Computed values

Compound; Space group; Case; Theory; Remark; q_max (stable charge states) [e]; Minimum stable charge q_min [e]
Al3GaP4; P-43m, No. 215; C interstitial defect (C_i), ordered alloy; r2SCAN with HSE06 band edges; "a lower state may be missing; a charge may not be stable"; 2; -2
rhombohedral Bi2Se3; R-3m; K on Bi's site; HSE06; "a further charge may be stable; this method missed its lab check"; 0.00; -2